First-principles data

- sphalerite (zinc monosulfide), complex formed by the Zn vacancy and a H interstitial defect, charge -1, C3v symmetry, local vibrational mode: the 2nd highest of 3, a bend or wag of H across its bond to S, 2-fold degenerate: DFT (r2SCAN) share of the mode's kinetic energy (on the defect's H) 0.93, share of the mode's kinetic energy (on an S 1.36 Å from the defect's H) 0.06
- cuprite (red copper oxide), complex formed by the Cu vacancy and a H interstitial defect, charge 0, C3v symmetry, local vibrational mode: the 5th highest of 5, mostly of atoms other than the defect's H, in a phonon gap: DFT (r2SCAN) (remark: may depend on the cell's size and k-points) share of the mode's kinetic energy (on an O 1.03 Å from the defect's H) 0.40, share of the mode's kinetic energy (on a nearby O) 0.26, share of the mode's kinetic energy (on the defect's H) 0.02
- zinc-blende indium monophosphide, complex formed by Be replacing In and N replacing P, charge +2, Cs symmetry, local vibrational mode: the 7th highest of 9 found about its light atoms, in a phonon gap: DFT (r2SCAN) share of the mode's kinetic energy (on a P 1.62 Å from the defect's N) 0.19, share of the mode's kinetic energy (on a P 2.16 Å from the defect's Be, the higher in share of 2 such) 0.18, share of the mode's kinetic energy (on a P 2.16 Å from the defect's Be, the lower in share of 2 such) 0.18, share of the mode's kinetic energy (on the defect's N) 0.14, share of the mode's kinetic energy (on the defect's Be) 0.08, share of the mode's kinetic energy (on a nearby In, the higher in share of 2 such) 0.03
- wurtzite ZnO (P63mc), Mg on Zn's site next to interstitial Li, charge +1, Cs symmetry, local vibrational mode: the 4th highest of 5, in a phonon gap: DFT (r2SCAN) share of the mode's kinetic energy (on an O 1.92 Å from the defect's Li) 0.02, angle of the motion from the c axis (for the defect's Mg) 28 degrees
- ZnTe (F-43m), Cl on Te's site next to a vacancy of Zn, charge -1, C3v symmetry, local vibrational mode: the only one, mostly of atoms other than the defect's Cl, in a phonon gap: DFT (r2SCAN) share of the mode's kinetic energy (on a Zn 2.56 Å from the defect's Cl, the higher in share of 2 such) 0.12, share of the mode's kinetic energy (on a Zn 2.56 Å from the defect's Cl, the lower in share of 2 such) 0.12, share of the mode's kinetic energy (on a Zn 2.57 Å from the defect's Cl) 0.12, share of the mode's kinetic energy (on the defect's Cl) 0.09
- 4H-carborundum, Be replacing Si, 4H polytype, charge 0, C1 symmetry, local vibrational mode: the highest of 2, mainly a stretch of C-Be, in a phonon gap: DFT (r2SCAN) (remark: the ground state's spin is unsure) share of the mode's kinetic energy (on a C 1.78 Å from the defect's Be) 0.56, share of the mode's kinetic energy (on the defect's Be) 0.22, angle of the motion from the c axis (for the defect's Be) 1 degrees
- wurtzite GaN (P63mc), Ca on Ga's site next to interstitial F, charge -2, Cs symmetry, local vibrational mode: the 3rd highest of 8 found about its light atoms, mostly of atoms other than the defect's F: DFT (r2SCAN) (remark: further local modes may be missing) share of the mode's kinetic energy (on an N 2.33 Å from the defect's F, the higher in share of 2 such) 0.39, share of the mode's kinetic energy (on an N 2.33 Å from the defect's F, the lower in share of 2 such) 0.39, share of the mode's kinetic energy (on the defect's F) 0.06
- hafnium(IV) silicate (I4$_1$/amd, tetragonal), complex formed by a Si-on-Hf antisite defect and a Si-on-Hf antisite defect, charge +2, C1 symmetry, local vibrational mode: the 4th highest of 4 found about its light atoms, in a phonon gap: DFT (r2SCAN) (remark: further local modes may be missing; may lie within the host's longitudinal optical band) share of the mode's kinetic energy (on an O 1.68 Å from the defect's Si) 0.02, angle of the motion from the c axis (for one of the defect's two Si) 42 degrees
- zinc-blende aluminium arsenide, complex formed by O replacing As and a H interstitial defect, charge +2, Cs symmetry, local vibrational mode: the 3rd highest of 7, a bend or wag of H across its bond to O: DFT (r2SCAN) share of the mode's kinetic energy (on the defect's H) 0.74, share of the mode's kinetic energy (on the defect's O) 0.16, share of the mode's kinetic energy (on an Al 1.93 Å from the defect's O, the higher in share of 2 such) 0.04, share of the mode's kinetic energy (on an Al 1.93 Å from the defect's O, the lower in share of 2 such) 0.04, angle of the motion from a ⟨100⟩ direction (for the defect's H) 12 degrees
- α-germanium, complex formed by B on a lattice site and a Li interstitial defect, at the measured lattice, charge 0, C3v symmetry, local vibrational mode: the 3rd highest of 4, 2-fold degenerate: DFT (r2SCAN) (remark: may depend on the cell's size and k-points) share of the mode's kinetic energy (on the defect's Li) 0.86, share of the mode's kinetic energy (on a Ge 2.53 Å from the defect's Li, the highest in share of 3 such) 0.03, share of the mode's kinetic energy (on a Ge 2.53 Å from the defect's Li, the 2nd highest in share of 3 such) 0.03, share of the mode's kinetic energy (on a Ge 2.53 Å from the defect's Li, the 3rd highest in share of 3 such) 0.03
- zinc-blende GaP (F-43m), Mg on Ga's site next to N on P's site, charge -1, C3v symmetry, local vibrational mode: the 2nd highest of 3, mainly a stretch of Mg-N: DFT (r2SCAN) share of the mode's kinetic energy (on the defect's N) 0.81, share of the mode's kinetic energy (on the defect's Mg) 0.14, angle of the motion from a ⟨111⟩ direction (for the defect's N) 1 degrees
- monoclinic gallium sesquioxide, complex formed by Li replacing Ga and S replacing O, charge +2, at a 6-fold site of Ga and a 4-fold site of O, C1 but nearly Cs symmetry, local vibrational mode: the 2nd highest of 2, an asymmetric O-S-O stretch: DFT (r2SCAN) share of the mode's kinetic energy (on the defect's S) 0.31, share of the mode's kinetic energy (on an O 1.59 Å from the defect's S, the higher in share of 2 such) 0.30, share of the mode's kinetic energy (on an O 1.59 Å from the defect's S, the lower in share of 2 such) 0.25